ordered Na2.5Li0.5Bi (space group P-4m2) by r2SCAN+rVV10 → crystallographic density Dx 4.38 g/cc, formation energy with respect to competing phases 21 meV per atom, cohesive energy 2.05 eV atom⁻¹
ZnIrHfLu (space group P4/nmm) by r2SCAN → crystallographic density Dx 13.51 g/cc, formation energy with respect to competing phases 34 meV per atom, cohesive energy 5.52 eV atom⁻¹, density of states at the Fermi level 0.44 per eV per atom
HgPtPd4Gd2 (space group Cmmm) by r2SCAN → crystallographic density Dx 12.95 g/cc, formation energy with respect to competing phases -6 meV per atom, cohesive energy 4.65 eV atom⁻¹, density of states at the Fermi level 0.16 per eV per atom
BaSr2Cl6 (space group I4/mmm) by r2SCAN+rVV10 → crystallographic density Dx 2.89 g/cc, formation energy with respect to competing phases 158 meV per atom, cohesive energy 4.36 eV atom⁻¹
RhRuCrSb (space group F-43m) by r2SCAN → crystallographic density Dx 10.34 g/cc, formation energy with respect to competing phases 75 meV per atom, cohesive energy 4.63 eV atom⁻¹, density of states at the Fermi level 0.52 per eV per atom
AlLaF6 (space group R-3m) by r2SCAN → crystallographic density Dx 5.04 g/cc, cohesive energy 5.75 eV atom⁻¹
Ni2YLiP2 (space group P-3m1) by PBE → crystallographic density Dx 5.43 g/cc, formation energy with respect to competing phases 4 meV per atom, cohesive energy 4.69 eV atom⁻¹, density of states at the Fermi level 0.54 per eV per atom
GeAs2Te4 (space group R3m) by vdW-DF3-opt2 → crystallographic density Dx 6.41 g/cc, formation energy with respect to competing phases 67 meV per atom, density of states at the Fermi level 0.09 per eV per atom; vs experimental value: GeAs2Te4 (trigonal, R-3m): density 6.26 g/cm³ (X-ray density)